Calculated properties

| formula | symmetry | system | functional | remark | surface energy [J/m²] |
|---|---|---|---|---|---|
| MgPbO3(01-12) surface | R-3, rhombohedral | - | r2SCAN meta-GGA | - | 1.19 |
| HfScN2(01-11) surface | P-3m1, trigonal | - | r2SCAN meta-GGA | - | 1.87 |
| Mn4GeP(101) surface | Pnma, orthorhombic | - | r2SCAN meta-GGA | - | 1.48 |
| TaZr2LiC2S2(0001) surface | P6_3mc, hexagonal | - | r2SCAN meta-GGA | - | 0.65 |
| MoZr2Si2(221) surface | P4/mbm, tetragonal | - | r2SCAN meta-GGA | - | 2.29 |
| Al2GaZr(221) surface | P4/mmm, tetragonal | - | r2SCAN meta-GGA | - | 1.20 |
| Mg5Ag9 | Pmma | (011) surface | r2SCAN meta-GGA | - | 0.96 |
| Be6BCl3F12(11-20) surface | R3m, rhombohedral | - | r2SCAN meta-GGA | perhaps lowered by a distortion | 0.58 |
| Ti8Ga2C4Sb3 | R3m | (0001) surface | r2SCAN meta-GGA | - | 0.05 |
| YZrRe3Os | P-6m2 | (21-30) surface | r2SCAN meta-GGA | - | 2.65 |
| Au3Ag2Ti4C3(0001) surface | P6_3/mmc, hexagonal | - | r2SCAN meta-GGA | - | 0.91 |
| LaLi3N2(001) surface | Pmc2_1, orthorhombic | - | r2SCAN meta-GGA | may be polar | 0.96 |
| YScCu4 | F-43m | (211) surface | r2SCAN meta-GGA | - | 1.40 |
| In3SbSe3 | P3m1 | (0001) surface | r2SCAN+rVV10 | - | 0.13 |
| CaBaSiO4(011) surface | Pnma, orthorhombic | - | r2SCAN meta-GGA | - | 0.99 |
| TiS5(001) surface | Cmcm, orthorhombic | - | r2SCAN+rVV10 | perhaps lowered by a distortion | 0.30 |